{"formula": "Nb3AuZn", "sg": "No. 107", "case": "(110) surface", "xc": "r²SCAN", "surface formation energy [J/m²]": 1.75}